DFT results

crystal	space group	case	theory	remark	result
C54 TiSi₂	-	(001)-plane biaxial strain: +2%, cell clamped out of plane	PW91	-	density of states within about 0.2 eV of the Fermi level 0.366 states/eV per atom
diamond-cubic Ge	Fd-3m	+1.5% biaxial strain in the (001) plane, other dimensions held	GFN1-xTB (tight binding)	-	density of states within about 0.2 eV of the Fermi level 0.018 states/eV per atom; energy relative to the unstrained cell 5.059 meV/atom; mean in-plane stress, positive in tension 2.154 GPa
TaRhCo₂	#123	-	PBEsol	-	density of states within about 0.2 eV of the Fermi level 0.838 states/eV per atom; mean Fermi velocity 3.082 10⁵ m/s
AlGa₂	#225	-	PBEsol	doubtful	density of states within about 0.2 eV of the Fermi level 0.418 states/eV per atom; mean Fermi velocity 12.22 10⁵ m/s
white tin (Sn)	-	under an applied pressure of 3 GPa	r2SCAN	-	density of states within about 0.2 eV of the Fermi level 0.421 states/eV per atom; mean Fermi velocity 13.70 10⁵ m/s
IrPdSi2	P4/mmm	-	r²SCAN+SOC	-	density of states within about 0.2 eV of the Fermi level 0.629 states/eV per atom; mean Fermi velocity 4.961 10⁵ m/s
TiWCo₆	#187	-	WC	-	density of states within about 0.2 eV of the Fermi level 0.913 states/eV per atom
C15 SrPt₂	-	-	PW91+SOC	-	density of states within about 0.2 eV of the Fermi level 0.663 states/eV per atom